Compound & Space group & Case & Theory & Remark & Result \\
\hline
CH/HfSi(210) (Si termination, lattice parameters b < c < a) & - & - & RPBE//rev-vdW-DF2 & the same calculation in rev-vdW-DF2 missed its lab check & formation energy (against CH4(g) and H2(g)) 1.46 eV \\
AuAl & No. 11 & gold interstitial (Au$_\text{i}$), lattice parameter β = 92 deg & PBEsol + transition-state theory with r2SCAN vibrations & the same calculation in r2SCAN missed its lab check on diffusion in compounds & log10 of the defect's own diffusion coefficient in cm²/s at 300 °C (along b) -6.8 \\
wurtzite-type Al$_{0.75}$Sc$_{0.25}$N with magnesium substituted on 2.08% and silicon on 2.08% of the cation sites & - & relaxed lattice parameters and positions (zero stress), one Al$_{34}$Sc$_{12}$SiMgN$_{48}$ SQS, no configurational averaging & DFT-LDA & - & longitudinal sound speed along c at open circuit 9.12 km/s \\
hexagonal wurtzite AlN having Zn on 18.8% of its cation sites and compensating vacancies on 6.25% of its N sites & - & relaxed lattice parameters and positions (zero stress), one Al$_{39}$Zn$_9$N$_{45}$ SQS, no configurational averaging & HSE & - & longitudinal sound speed along c at open circuit 9.49 km/s \\
clean (100) surface of MgO following HF adsorption to a coverage of 11.4 molecules/nm² & - & reaction HF(g) → HF(surface, split or whole), 1.41 nm² surface cell & HSE06//r2SCAN+rVV10 & not checked against measurements; a rebuilt layer, which a real surface needn't reach & mean reaction energy (from zero up to this coverage) -1.56 eV; mean reaction energy (from 8.5 per nm² up to this coverage) -1.21 eV \\
amorphous HfO$_2$ surface bearing 6.7 OH groups per nm² & - & reaction C4H10O3P* + H2 → BuPO3H2 + H* at a full inhibitor layer of butylphosphonic acid (bound by BuPO3H2 + OH* → PC4H10O3* + H2O; 3.3 per nm²), 1.19 nm² supercell & r2SCAN+rVV10 & this method missed its lab check on layers' densities and losses; one patch of a glass that a learned potential made & activation barrier (from the adsorbed state) 1.85 eV; transition-state energy (relative to the separated reactants) 1.83 eV; reaction energy (from the separated reactants to the separated products) 3.77 eV \\
surface step CH$_3$NC* + O* → CH$_2$NC* + OH* on the (110) face of tungsten & - & - & RPBE//rev-vdW-DF2 & - & activation barrier from the separately adsorbed reactants 1.80 eV \\
gas-phase dissociation butyrolactone⁺ → C4H5O2 (SMILES O=C1[CH]CCO1) + H⁺ & - & parent molecule: γ-butyrolactone & ωB97M-V//ωB97X-D3(BJ) & not checked against measurements & dissociation energy at 0 K 7.56 eV \\
Sc adatom on Al-terminated L12 Al3Sc(210) & - & unreconstructed, termination with the lowest surface energy & RPBE & not checked against measurements; uses lower magnetic states in which it wasn't relaxed; this ideal face wouldn't be stable in equilibrium & effective formation energy (against the bulk, stoichiometric crystal at 300 °C) -0.05 eV \\
gas-phase reaction Si(CH3)3(OCH3) + Si(OH)(OSiH3)3 → Si(CH3)3(OSi(OSiH3)3) + CH3OH & - & second reactant: a molecular model of a lone silanol; surface modeled: silica & transition-state theory with Eckart tunneling on r2SCAN-D4//ωB97X-D3(BJ) & not checked against measurements & log10 of the rate constant in cm³ molecule⁻¹ s⁻¹ (100 °C, high-pressure limit) -30.2; log10 of the rate constant in cm³ molecule⁻¹ s⁻¹ (200 °C, high-pressure limit) -27.5; log10 of the rate constant in cm³ molecule⁻¹ s⁻¹ (300 °C, high-pressure limit) -25.8; log10 of the rate constant in cm³ molecule⁻¹ s⁻¹ (400 °C, high-pressure limit) -24.5 \\
Al(N(CH$_3$)$_2$)2(acac)* dissociation into Al(N(CH$_3$)$_2$)2* and acac* on Al/Co-terminated CoAl(110) & - & acac: acetylacetonate & rev-vdW-DF2 & this method puts whole depositions too far uphill & reaction energy (each species adsorbed separately) 0.39 eV \\
gas-phase reaction Ge(OEt)2 → GeH(OEt) + MeCHO & - & - & r2SCAN-D4//PBE0-D3(BJ) & not checked against measurements & reaction enthalpy at 298 K 174.8 kJ/mol \\
COS/Ge(100) adsorption system, bare p(2×2) substrate with buckled dimers & - & not dissociated, surface concentration 0.78E14 cm-2 & r2SCAN+rVV10 & this method missed its lab check & adsorption energy (negative if bound) -1.10 eV \\
alpha-stannous oxide & - & substitutional tantalum impurity at the tin site (Ta$_\text{Sn}$) & DD-RSH-CAM & - & distance from the Ta atom to its nearest neighbour, O (charge +2) 1.93 Å; displacement of the Ta atom from the lattice site (charge +2) 0.34 Å; distance from the Ta atom to its nearest neighbour, O (charge +1) 1.94 Å; displacement of the Ta atom from the lattice site (charge +1) 0.45 Å \\
β-Si3N4(0001) with 6.0 OH and 6.0 NH per nm² & - & reaction O-H* + Ru(EtCp)(dmpd) → O-Ru(EtCp)* + Hdmpd (Ru(EtCp)(dmpd) = (2,4-dimethylpentadienyl)(ethylcyclopentadienyl)ruthenium), 1.50 nm² cell & ωB97M-V//r2SCAN+rVV10 & r2SCAN+rVV10 missed its lab check on barriers; the slab has a lower form & activation barrier (from the adsorbed state) 1.27 eV; transition-state energy (relative to the separated reactants) 0.16 eV \\
gaseous BCl(OSiMe3) & - & name: chloro(trimethylsiloxo)boron & ωB97M-V//ωB97X-D3(BJ) & not checked against measurements & adiabatic electron affinity (the anion is in loosely held pieces) 1.37 eV \\
α-cristobalite SiO2(101) with 4.9 single silanols per nm² & - & reaction O-HfCl(OH)2* + H2O → O-Hf(OH)3* + HCl (co-reactant's ligand exchange; following O-H* + HfCl4 → O-HfCl3* + HCl and then O-HfCl3* + H2O → O-HfCl2(OH)* + HCl and then O-HfCl2(OH)* + H2O → O-HfCl(OH)2* + HCl; the grafted Hf is bonded to one O and one OH of the surface), 1.63 nm² cell & r2SCAN+rVV10 & the saddle may be that of another motion & H-Cl distance at the transition state (a bond that the reaction forms) 1.34 Å; Hf-O distance at the transition state (a bond that the reaction forms) 1.98 Å; O-H distance at the transition state (a bond that the reaction breaks) 1.60 Å; Hf-Cl distance at the transition state (a bond that the reaction breaks) 3.66 Å; lower bound on the transition state's imaginary frequency 27 cm-1 \\
Au5Sn & R32 & r2SCAN structure & HSE06 + Boltzmann transport with a constant mean free path & the same calculation in r2SCAN missed its lab check; the mean Hall coefficient's sign depends on the scattering that is assumed & ordinary weak-field Hall coefficient at 295 K (negative if electron-like) (field along a) 0.670 ×10⁻¹⁰ m³/C; ordinary weak-field Hall coefficient at 295 K (negative if electron-like) (field along c) 0.082 ×10⁻¹⁰ m³/C; ordinary weak-field Hall coefficient at 295 K (negative if electron-like) (averaged over directions) 0.474 ×10⁻¹⁰ m³/C \\
Si(100)-(2×1), with one Cl on each dimer atom & - & etch step (*O)(*Si)(*SiCl)SiCl + HCl(g) → (*Si)(*SiCl)SiCl2···*OH (HCl adding across the Si-O back bond; O inserted in one of its back bonds), 1.18 nm² cell & transition-state theory on RPBE//r2SCAN+rVV10 & r2SCAN+rVV10 missed its lab check on barriers & log10 of the rate of crossing the barrier in s⁻¹ (from the gas at 1 Torr, per free site, 25 °C) -30.9; log10 of the rate of crossing the barrier in s⁻¹ (from the gas at 1 Torr, per free site, 250 °C) -16.6; log10 of the rate of crossing the barrier in s⁻¹ (from the gas at 1 Torr, per free site, 600 °C) -8.8 \\
an adlayer of atomic F on Ni/Si-terminated NiSi(111) & - & 1.16 nm² cell & RPBE//rev-vdW-DF2 & not checked against measurements; the surface itself rearranges; may be far too high, as forms that rebuild the surface were set aside & mean formation energy per adsorbate (13.8 per nm², against F2(g)) -3.37 eV \\
clean Ru(0001) & - & MoO2Cl2 adsorbed on a full inhibitor layer of bis(dimethylamino)dimethylsilane (bound by SiMe2(NMe2)2 → SiC6H17N2* + ½ H2; 1.9 per nm²), less one molecule per cell,, 1.57 nm² surface unit cell, gas-phase pressure of 10 Pa & transition-state theory on optB88-vdW//r2SCAN+rVV10 & not checked against measurements; with estimated vibrations & log10 of the equilibrium fractional coverage by the intact molecule, ignoring reactions (400 °C) 0.0 \\
monoclinic (P21/c) ZrO2 with Al on 6.25% of the cation sites, Y on 6.25% of the cation sites and compensating vacancies on 3.12% of the O sites & - & stress-free, one quasi-random Zr28Al2Y2O62 cell & DFT-LDA & not checked against measurements & computed band gap (counting any defect levels) 3.5 eV \\
Ta(NH$_2$)F$_3$(ads) → Ta(NH)F$_3$(ads) + H(ads) on ε-TaN(10$\bar{1}$1) (N termination) & - & - & r2SCAN+rVV10//rev-vdW-DF2 & this method puts whole depositions too far uphill & reaction energy (each species adsorbed separately) -1.12 eV \\
isolated Cu atom adsorbed on Ir(111) covered by two pseudomorphic Rh overlayers & - & - & transition-state theory on PBEsol & not checked against measurements; the added element's arrangement is assumed; only a scale, as the barrier is under 3 kT & rate per path of hopping in the easiest direction (250 °C) 1.4e+11 s⁻¹; rate per path of hopping in the easiest direction (400 °C) 2.5e+11 s⁻¹ \\